| compound | case | theory | remark | result |
|---|---|---|---|---|
| Mo(110) with a (2×1) overlayer of 0.5 ML O in threefold hollow sites | reaction MoO2Cl2 → MoO2Cl* + Cl* at a full inhibitor layer of (dimethylamino)trimethylsilane (bound by SiMe3(NMe2) → SiC3H9* + C2H6N*; 1.1 per nm²), supercell area of 1.82 nm² | r2SCAN+rVV10 | not checked against measurements; the inhibitors move aside, over an unknown barrier | ΔE_rxn (separated reactants → adsorbed products) -2.58 eV |
| bare TiN(100) | reaction [C2H5S]* + Ru(EtCp)2 → EtCp* + [C2H5S]Ru(EtCp) (Ru(EtCp)2 = bis(ethylcyclopentadienyl)ruthenium) at a full inhibitor layer of ethanethiol (bound by EtSH → C2H5S* + ½ H2; 5.0 per nm²), 1.78 nm² cell | r2SCAN+rVV10 | not checked against measurements; other bonds change too | reaction energy from the separated reactants to the separated products 3.80 eV |